ordered PbCd2Se1.5Te1.5 (space group Cm, no. 8) (at 1.5 GPa) was studied in r²SCAN-L, where its effective mass of electrons equals 0.44 mₑ.
Within rev-vdW-DF2, TaWMoS6 (space group Cm, no. 8) is found to have a N(E) within ~0.2 eV of EF of 0.330 states/eV per atom.
Hg4Zn2S3Te3 (space group P3m1) was studied in SOGGA, where its elastic stiffness constant C44 equals 13.32 GPa, its Voigt-Reuss-Hill Poisson ratio ν_VRH equals 0.360, its speed of sound (longitudinal, polycrystalline) equals 3.265 km s⁻¹, its polycrystalline shear wave velocity equals 1.527 km s⁻¹ and its ΘD (elastic) equals 170.0 K.
RbNiO6I (space group P312) (on the lattice of KNiO6I) was studied in PET-OMAD-S (machine-learned potential), where its elastic stiffness constant C44 equals 24.28 GPa, its Voigt-Reuss-Hill Poisson ratio ν_VRH equals 0.300, its speed of sound (longitudinal, polycrystalline) equals 5.083 km s⁻¹, its polycrystalline shear wave velocity equals 2.717 km s⁻¹ and its ΘD (elastic) equals 369.1 K.
Within DFT-HSE06, Ba3FeSn2O9 (space group P-3m1) (+0.8% uniaxial strain along [11-20]) is found to have a calculated band gap of 0.00 eV.
NbWMoS6 (space group P3m1, no. 156) was studied in rVV10, where its V/N equals 18.9 Å3/atom.
PbSnMgTe3 (space group Imm2) was studied in DFT-HSE06, where its calculated band gap equals 0.40 eV.
Within HISS, Ba3Al2Ge2 (space group Immm, no. 71) is found to have a calculated band gap of 0.00 eV.
Li2SnGeSe4 (space group Cm) was studied in DFT-r2SCAN, where its V/N equals 25.0 Å3/atom.
Within DFT-PBEsol, NiAgSn2 (space group P21/m, no. 11) is found to have a density ρ of 9.019 g/cm^3, a nearest-neighbor distance averaged over all atoms of 2.671 Å, an a of 5.477 Å, a b lattice parameter of 4.063 Å, a c-axis lattice parameter of 7.189 Å and a cell angle beta (conventional cell) of 111.6 °.
Mg4ZnS5 (space group R3m) was studied in DFT-PBEsol, where its elastic stiffness constant C13 equals 41.23 GPa, its elastic stiffness constant C33 equals 104.7 GPa, its elastic stiffness constant C44 equals 16.41 GPa, its Voigt-Reuss-Hill Poisson ratio ν_VRH equals 0.353, its speed of sound (longitudinal, polycrystalline) equals 6.000 km s⁻¹ and its polycrystalline shear wave velocity equals 2.860 km s⁻¹.
Within BEEF-vdW, YPd (space group Cmcm, no. 63) is found to have a formation energy per atom of -0.90 eV/atom. When YPd (phase not stated) is measured, the formation enthalpy is -190 kJ/mol (298 K, high temperature calorimetry).
Within rev-vdW-DF2, Ge5Se6 (space group R-3m, no. 166) is found to have a density ρ of 5.589 g/cm^3, a nearest-neighbor distance averaged over all atoms of 2.667 Å, an a of 3.873 Å, a c-axis lattice parameter of 57.42 Å and a first-shell ⟨d⟩ at the Se site of 2.780 Å.
Within r²SCAN+D3(BJ)-ATM+SOC, C14H24Sn2 (space group C2/m, no. 12) is found to have a V/N of 10.7 Å3/atom.
Within DFT-PBEsol, BaCaP (space group P4/nmm, no. 129) is found to have a density ρ of 4.002 g/cm^3, a nearest-neighbor distance averaged over all atoms of 3.023 Å, an a of 4.639 Å, a c-axis lattice parameter of 8.036 Å and a mean distance d_avg of the 9 nearest atoms from the P site of 3.218 Å.
YMn3Ga9 (space group C2/m, no. 12) was studied in DFT-PBEsol (remark: doubtful: the run may have ended in a false, metastable or unconverged electronic or spin state), where its net magnetic moment μ equals 0.35 μB per atom.
ZrSi3S8 (space group C2/m, no. 12) was studied in SevenNet-0+D3(BJ) (machine-learned potential), where its ΔE vs. P-3m1 order equals -0.666 meV/atom.
MnNi5 (space group Imm2, no. 44) (at the lattice parameters of MnPd5) was studied in DFT-HSE06, where its N(E) within ~0.4 eV of EF equals 0.302 states/eV per atom, its degree of spin polarisation around EF equals -7.05 % and its highest spin magnetic moment among all atomic sites equals 4.639 Bohr magnetons.
Within DFT-HSE06, Li4CuBr5 (space group R3m, no. 160) is found to have a calculated min. direct gap of 3.368 eV.
Within DD-r²SCANH, La2AgAuO4 (space group P-1, no. 2) (-1% uniaxial strain parallel to [010]) is found to have a calculated min. direct gap of 3.336 eV.
Cs2AgCuTe2 (space group P-6m2, no. 187) was studied in AM05, where its formation energy per atom equals -0.56 eV/atom.
TaPt3 (space group Pm-3m) was studied in DFT-PBEsol, where its N(E) within ~0.2 eV of EF equals 1.254 states/eV per atom and its ⟨vF⟩ equals 2.575 10⁵ m/s.
Within WC, BaAgPb6 (space group P4/mmm, no. 123) is found to have a calculated band gap of 0.00 eV.
C6H17PN2O5 (space group P-1) was studied in HSE06+D3, where its effective mass of electrons equals 0.79 mₑ.